{"compound": "TiPtAu", "space_group": "P4/nmm", "method": "PET-MAD-S 1.6 (machine-learned potential)", "remark": "without LO-TO splitting", "top optical phonon [cm-1]": 255}
{"compound": "MnAlGe (manganese aluminum germanide)", "space_group": "#107", "system": "same cell size and shape as MnAlSi", "method": "PBEsol", "remark": "without LO-TO splitting", "top optical phonon [cm-1]": 434}